We ran r2SCAN on the Cl interstitial in Pd (Fm$\bar{3}$m, #225) (most stable site, Cl next to 6 Pd) (remark: run without spin, though r2SCAN would give the crystal moments) and found that its d$_{min}$(Cl-Pd) is 2.22 Å and its shortest distance from Cl to any Pd site of the undistorted host lattice is 1.96 Å.